Simulation summary

Compound, Case, Functional, Remark, Result
amorphous SiO2 surface bearing 4.1 OH per square nanometre, "etch step (*O)3Si(OH) + HF(g) + H2O(g) → (*O)3SiF + H2O(g) + H2O(g) (HF replacing OH, with H2O as the proton's relay), Si site, starting Si-O bonds (Å): 1.60, 1.63, 1.64, 1.64, cell 1.45 nm²", r2SCAN+rVV10, "not checked against measurements; one patch of a glass that a learned potential made; one site of one small amorphous model; the surface is metastable, as it has a lower form", coadsorption energy of the two molecules before reaction (negative = bound) -1.45 eV; energy of the separated products relative to the separated reactants -0.34 eV; energy of the adsorbed product state with respect to the separated reactants -1.32 eV; energy to desorb both gaseous products 0.99 eV
"Si(100)-(2×1), with one H on each dimer atom", "etch step (*Si)2SiF2 + HF(g) + H2O(g) → (*Si)SiF3 + *SiH + H2O(g) (HF breaking the Si-Si back bond, with H2O as the proton's relay; once the site has reacted with 1 HF), 1.18 nm² cell", rev-vdW-DF2//r2SCAN+rVV10, not checked against measurements, coadsorption energy of the two molecules before reaction (negative = bound) -0.74 eV; energy of the separated products relative to the separated reactants -1.11 eV; energy of the adsorbed product state with respect to the separated reactants -1.18 eV; product desorption energy 0.08 eV
β-Si3N4(0001) with 6.0 NH2 and 6.0 NH per nm², "etch step (*N)2(*NH)Si(OCH3) + HF(g) + H2O(g) → (*N)2SiF(OCH3)···*NH2 + H2O(g) (HF adding across the Si-N back bond (to *NH), with H2O as the proton's relay), 1.50 nm² cell", HSE06-D3(BJ)//r2SCAN+rVV10 with a ωB97M-V cluster correction, not checked against measurements, coadsorption energy E_coads of both reactant molecules (negative = bound) -1.18 eV; E_rxn (non-interacting products minus non-interacting reactants) 0.32 eV; energy change on forming the adsorbed products from the separated reactants -0.16 eV; desorption energy of the gas-phase product 0.48 eV
H-terminated Si0.5Ge0.5(100)-(2×1) surface with one H per dimer atom, "etch step (*Si)2(*SiH)GeF + HF(g) + H2O(g) → (*Si)2GeF2 + *SiH2 + H2O(g) (HF breaking the Ge-Si dimer bond, with H2O as the proton's relay), Ge site with initial d(Ge–F) = 1.76 Å and d(Ge–Si) = 2.40, 2.41, 2.45 Å, 1.22 nm² supercell", HSE06-D3(BJ)//r2SCAN+rVV10, not checked against measurements; one random arrangement of the alloy, coadsorption energy of the two molecules before reaction (negative = bound) -0.87 eV; energy of the separated products relative to the separated reactants -0.57 eV; energy of the adsorbed product state with respect to the separated reactants -0.84 eV; product desorption energy 0.27 eV